Computed values

With PBEsol, we obtain for the band of the torsion of OH bonded to Si (the 3rd highest in wavenumber of 3 such; one mode per cell) at the reacting site after the step Si-O-H* + HfCl4 → Si-O-HfCl3* + HCl (earlier: SiCl4 binds at O-H and loses Cl as HCl, then H2O replaces the grafted group's Cl with OH, releasing HCl (three times)) on α-cristobalite SiO₂(101) surface with 4.9 single silanol groups per nm² (cell area 1.6 nm²) (remark: not checked against measurements; the product may have lower forms; less sure, as it couples to atoms that were held) an IR intensity per cell from the dynamic dipole normal to the surface of 2.1 km/mol.